DFT results

monoclinic ordered Ga0.5Al1.5O3 (Pm, No. 6)
functional: DFT-LDA
remark: doubtful: it includes the strain energy of another functional's geometry
formation energy: -2.9 eV atom⁻¹